Calculated properties

amorphous SiO2 with 4.1 OH per nm², band of the C-H stretch of CH3 bonded to N (one mode per cell) at the reacting site after the step O-H* + SiMe3(NMe2) → O-SiMe2(NMe2)* + CH4, 1.5 nm² cell | r2SCAN+rVV10 (remark: one small patch, and a learned potential made the glass; noisy force constants; the product may have lower forms) | Cartesian IFC between the bonded atoms in the bond direction: 29.4 eV/Å²
AlN(10-10), with one NH2 on each top Al and one H on each top N, band of the antisymmetric C-H stretch of CH3 bonded to C (6 modes per cell) at the reacting site after the step N-H* + Hf(NEtMe)4 → N-Hf(NEtMe)3* + HNEtMe, 0.9 nm² cell | r2SCAN+rVV10 (remark: noisy force constants; the product may have lower forms) | Cartesian IFC between the bonded atoms in the bond direction: 29.7 eV/Å²